## amorphous In-Zn-O with In:Zn = 1:2, O atom (bonded to 1 In and 3 Zn at 1.95 to 2.13 Å), non-defective cell, melt-quench realization 1
r2SCAN with semicore states results
remark: such values missed their lab check; a learned potential made the glass
¹⁷O QCC (C_Q): 2.08 MHz

## Cu2O(100) with 5.6×10¹⁴ cm⁻² bridging OH (copper native oxide model), reaction [C4H10O3P]* + Ru(tmm)(CO)3 → [C4H10O3P]Ru(tmm)(CO)2* + CO (Ru(tmm)(CO)3 = tricarbonyl(trimethylenemethane)ruthenium) at a full inhibitor layer of butylphosphonic acid (bound by BuPO3H2 + OH* → PC4H10O3* + H2O; 5.6 per nm²), 1.43 nm² periodic slab, gas held at 10 Pa
transition-state theory on HSE06-D3(BJ)//r2SCAN+rVV10 results
remark: not checked against measurements; from a constrained structure, not a true saddle; the final products' energy is unknown; with estimated vibrations
log10(net TOF / s⁻¹) at 150 °C, without competing reactions: -84.6
log10(net TOF / s⁻¹) at 250 °C, without competing reactions: -68.6
log10(net TOF / s⁻¹) at 350 °C, without competing reactions: -57.7

## c-CH2CH2CH2CH2CH2CH2/Ru(10-15)
optB88-vdW//rev-vdW-DF2 results
remark: the same calculation in rev-vdW-DF2 missed its lab check on binding energies
Gibbs free energy change on adsorption (harmonic) at 200 °C and 10 Pa: 0.21 eV
Gibbs free energy change on adsorption (harmonic) at 300 °C and 10 Pa: 0.45 eV
Gibbs free energy change on adsorption (harmonic) at 400 °C and 10 Pa: 0.67 eV

## isolated system of one neutral zirconium atom and one neutral molybdenum atom, lowest state found, E(AB) − E(A) − E(B)
scalar-relativistic CCSD(T) results
remark: not checked against measurements
pair potential V(r) at r = 2 Å: -2.786 eV